Simulation summary

When the reaction Ru(cyclo[CCHCHCHCH])* → Ru* + cyclo[CCHCHCHCH]* on Ru(10-11) is calculated with rev-vdW-DF2, the Ru-C bond length in the transition state (breaking bond) is 2.60 Å, the abs(ν_imag) at the TS, rigid slab is 130 cm-1, the net atomic Bader charges summed over the adsorbate in the transition state is -0.56 e and the zero-point energy correction to the forward activation energy is -0.05 eV.